Simulation summary

Crystal  Space group  Functional  Result  measured
Na4PuO5  I4/m, no. 87  r2SCAN shifted to the HSE06 gap  n∞ 1.88; ion-clamped dielectric constant 3.54; refractive index at 589 nm 1.93; Δn(λ → ∞) 0.120; Δn(589 nm) 0.119; constringence 21  -
PtVTe2  P21/c  r2SCAN+rVV10  Pt 5d electron count per atom (filled states) 9.0; occupied Pt 5d band center relative to the Fermi level -3.94 eV; V 3d electron count per atom (filled states) 3.9; occupied V 3d band center relative to the Fermi level -1.81 eV; Te 5s electron count per atom (filled states) 1.9; occupied Te 5s band center relative to the Fermi level -11.66 eV  -
Nb4W3Mn  P4/mmm, no. 123  r²SCAN  shortest Nb–Mn bond length 2.75 Å; shortest Nb–W bond length 2.77 Å  -
La5Ru2Ga  I4/mcm, no. 140  r²SCAN  volume per atom 28 Å³ per atom  -
RbSrLaBr6  P-31c, no. 163  r2SCAN+rVV10  occupied Br 4p band center relative to the valence band maximum -0.82 eV  -
niobium triselenide  Cmcm, no. 63  r2SCAN+rVV10  ωp 4.50 eV; rms band velocity at the Fermi level 7.69 ×10⁵ m/s; product of electrical resistivity ρ and carrier mean free path λ 21.4 ×10⁻¹⁶ Ω m²; ωp,min 1.71 eV; ωp,max 6.90 eV; best-axis ρλ 11.4 ×10⁻¹⁶ Ω m²  NbSe3 (P21/m): plasma energy = 1.15 eV (along chain direction)
Sc2Fe3Ge  P6_3/mmc, no. 194  r²SCAN  localized surface plasmon resonance quality factor −ε1/ε2 at 633 nm 0.07; αs (opaque sample) 42 %; fraction of daylight transmitted by a 10-nm-thick film 21 %; bandwidth of hyperbolic dispersion 0.00 eV; mean interband ε″ (800–2500 nm) 42  -
Y3Mg3IrCuAl  P-6, no. 174  r²SCAN  Bader volume averaged over Y sites 17.5 Å^3; Bader volume averaged over Mg sites 8.7 Å^3; Bader volume averaged over Ir sites 39.8 Å^3; Bader volume averaged over Cu sites 39.5 Å^3; Bader volume averaged over Al sites 40.5 Å^3  -